1. SrMgAl3 in I-4m2, neutral Mg-on-Al antisite (4-fold site), 45-atom cell: r2SCAN meta-GGA density of states within about 0.4 eV of the Fermi level 0.289 states/eV per atom
2. tetragonal Cu₂RhTa in #119, neutral Ta monovacancy (V_{Ta}), 36-atom host supercell: r2SCAN+SOC density of states within about 0.4 eV of the Fermi level 0.397 states/eV per atom
3. tetragonal PdRhTi₄ in #123, neutral Rh monovacancy (V_{Rh}), 54-atom host supercell: LAK density of states within about 0.4 eV of the Fermi level 0.653 states/eV per atom
4. monoclinic CGe₅Sn₂ in #6, neutral native C interstitial (Cᵢ), 32-atom host supercell: DFT (PBEsol) density of states within about 0.4 eV of the Fermi level 0.203 states/eV per atom
5. AlCTi₂ MAX phase in #194, substitutional Bi impurity at the Ti site (Bi_{Ti}), substituted fraction x = 1/16: r2SCAN meta-GGA density of states within about 0.4 eV of the Fermi level 0.390 states/eV per atom
6. Ca6Au5Cu in C2/m, neutral Cu-on-Au antisite (site 3 of 3), 36-atom cell: r2SCAN meta-GGA density of states within about 0.4 eV of the Fermi level 0.629 states/eV per atom
7. tetragonal Al₆Co₂Ni₃Ru in #107, neutral Co monovacancy (V_{Co}) (14-fold site), 24-atom host supercell: GAM density of states within about 0.4 eV of the Fermi level 0.454 states/eV per atom, spin polarisation near the Fermi level -9.40 %, net spin moment of the cell 2.526 μB, largest spin moment on one atom 0.916 μB
8. 1T-palladium ditelluride: r2SCAN+SOC density of states within about 0.4 eV of the Fermi level 0.481 states/eV per atom
9. NbWMo2 in P4/mmm: r2SCAN+SOC density of states within about 0.4 eV of the Fermi level 0.469 states/eV per atom
10. trigonal InSb₄Te₇ in #164, neutral interstitial B atom (Bᵢ), 36-atom host supercell: DFT-LDA density of states within about 0.4 eV of the Fermi level 0.233 states/eV per atom
11. tetragonal AlCu₅P in #123: r2SCAN+D3(BJ)-ATM density of states within about 0.4 eV of the Fermi level 0.289 states/eV per atom
12. AgCuGa in P-6m2, neutral B interstitial, 36-atom cell: r2SCAN+D3(BJ) density of states within about 0.4 eV of the Fermi level 0.266 states/eV per atom